Simulation summary

[r2SCAN, from the Fermi surface] rhombohedral CsGa₇ (R-3m, rhombohedral): mean free-carrier plasma frequency ωpl = 2.55 eV
[r2SCAN+rVV10] hexagonal Ba₄(O₂)Br₆ (P6₃mc, hexagonal): formation enthalpy = -2.5 eV atom⁻¹
[r2SCAN+rVV10] triclinic KMo₃Se₉ (P1, triclinic): degree of current spin polarization (negative when minority-spin dominated) = 0.0 %, square root of the Fermi-surface average of v_F² = 6.42 10⁵ m/s, lowest Drude plasma frequency in any crystal direction = 0.18 eV, ρ × λ = 101.4 10⁻¹⁶ Ω m², product of bulk resistivity and mean free path along the most favourable axis = 35.6 10⁻¹⁶ Ω m², max. plasma freq. = 3.06 eV
[r2SCAN+rVV10] LiBaBiTe (P4/nmm): net magnetic moment μ = 0.0 μB per atom